## PdAuSn8 (C222)
SCAN results
density of states within about 0.4 eV of the Fermi level: 0.388 states/eV per atom

## Mo3Nb (R-3m)
LDA results
density of states within about 0.4 eV of the Fermi level: 0.530 states/eV per atom

## PdCo (R-3m), superlattice, 1/1 stacking
r2SCAN results
density of states within about 0.4 eV of the Fermi level: 1.036 states/eV per atom
spin polarisation near the Fermi level: -72.99 %
largest spin moment on one atom: 2.102 μB
measured: PdCo (phase not stated): ordered moment = 2 μB (for Co, neutron diffraction)

## Mo2NbTi (C2/m)
LDA results
density of states within about 0.4 eV of the Fermi level: 1.038 states/eV per atom

## Pb2CSi (R3m)
optB88-vdW results
density of states within about 0.4 eV of the Fermi level: 0.233 states/eV per atom

## ordered NiGe0.5Si0.5 (P2_1)
PBEsol results
density of states within about 0.4 eV of the Fermi level: 0.443 states/eV per atom

## ordered Sn0.5Si0.25Ge0.25 (P2/m), superlattice, 1/1 stacking
PBE results
density of states within about 0.4 eV of the Fermi level: 0.216 states/eV per atom

## Cu2PtNiCo4 (P2/m), superlattice, 1/1 stacking
r2SCAN results
density of states within about 0.4 eV of the Fermi level: 0.888 states/eV per atom
spin polarisation near the Fermi level: -68.74 %
largest spin moment on one atom: 1.981 μB

## L10 CuNi (P4/mmm), 1 + 1 superlattice
PBE results
remark: doubtful
density of states within about 0.4 eV of the Fermi level: 1.166 states/eV per atom

## Re6GaIr (P4/mmm), 1 + 1 superlattice
LDA results
density of states within about 0.4 eV of the Fermi level: 0.986 states/eV per atom

## ordered Hf0.25Zr0.75N (Cmmm)
BLYP results
density of states within about 0.4 eV of the Fermi level: 0.329 states/eV per atom

## PbLa3 (Pm-3m)
PBEsol results
density of states within about 0.4 eV of the Fermi level: 1.214 states/eV per atom

## ZrSnS2SeTe (P3m1), 1 + 1 superlattice
LDA results
density of states within about 0.4 eV of the Fermi level: 0.166 states/eV per atom

## MoTiGe2 (P-6m2)
rSCAN results
density of states within about 0.4 eV of the Fermi level: 0.598 states/eV per atom

## SrCo2As2 (I4/mmm)
PBE results
density of states within about 0.4 eV of the Fermi level: 0.730 states/eV per atom
spin polarisation near the Fermi level: 15.88 %
largest spin moment on one atom: 0.517 μB

## Fe3Mn3Ge2 (P-6m2)
SCAN results
density of states within about 0.4 eV of the Fermi level: 0.765 states/eV per atom
spin polarisation near the Fermi level: -4.31 %
largest spin moment on one atom: 2.365 μB